First-principles data

* SrIr3Ga2 intermetallic (#191): r²SCAN ΔHf -0.55 eV atom⁻¹
* Mn4Fe3Al intermetallic (#71), (0 1 0) slab: r²SCAN workfunction 4.54 eV
* lanthanum bismuth oxide (LaBiO3) (#161): r2SCANh net magnetization 0.00 Bohr magnetons per atom
* Zn3MnS4 (P3m1), (10-10) surface: r2SCAN+U specific surface energy 0.51 J m⁻²
* manganese cobalt silicide (Mn2Co3Si) (#65): r²SCAN atomic volume 11.2 Å³/atom
* V13Re2 (P-1), (212) surface: r²SCAN workfunction 4.78 eV
* AcAgOS (#129): r²SCAN bulk modulus K 75 GPa
* alpha-titanium silicon carbide: phonons alone in r2SCAN, at 300 K electron λ_mfp(300 K) 9.0 nm, ρph(300 K) 18.80 μΩ-cm [measured: resistivity = 23 μΩ cm (300 K)]